Computed values

| Crystal | Space group | lab value | Method | Remark | Result |
|---|---|---|---|---|---|
| Nb5Fe4Pd | C2/m | - | r2SCAN meta-GGA | - | largest atomic moment 2.57 μB; magnetisation 0.00 T; size of the spin polarisation at Fermi level 0.00 %; lead of parallel spins over the best other order -22 meV per magnetic atom |
| pyrochroite Mn(OH)₂ | #164 | ordered moment 4.9 μB (trigonal, for Mn, 4.2 K) | r²SCAN+U | - | largest atomic moment 4.30 μB; magnetisation 0.00 T; lead of parallel spins over the best other order -2 meV per magnetic atom |
| AgRuTaO₅ | #10 | - | r2SCAN meta-GGA | - | largest atomic moment 1.04 μB; magnetisation 0.00 T; size of the spin polarisation at Fermi level 0.00 %; lead of parallel spins over the best other order -48 meV per magnetic atom |
| Bi₂CoSnO₆ | #14 | - | r²SCAN+U+rVV10 | - | largest atomic moment 2.58 μB; magnetisation 0.00 T; lead of parallel spins over the best other order -10 meV per magnetic atom |
| W4MnSi2 | I4/mcm | - | r2SCAN meta-GGA | - | largest atomic moment 1.99 μB; magnetisation 0.00 T; size of the spin polarisation at Fermi level 0.00 %; lead of parallel spins over the best other order -13 meV per magnetic atom |
| K₃Li₂Ti₂F₁₁ | #71 | - | r²SCAN+U | the magnetic order is undecided | largest atomic moment 0.72 μB; magnetisation 0.09 T; lead of parallel spins over the best other order 0.0 meV per magnetic atom |
| CaNiIn₂O₅ | #63 | - | r²SCAN+U | - | largest atomic moment 1.69 μB; magnetisation 0.00 T; lead of parallel spins over the best other order -1 meV per magnetic atom |
| Ru₃S₅F₂ | #14 | - | r²SCAN+rVV10 | the magnetic order is undecided | largest atomic moment 0.68 μB; size of the spin polarisation at Fermi level 16 % |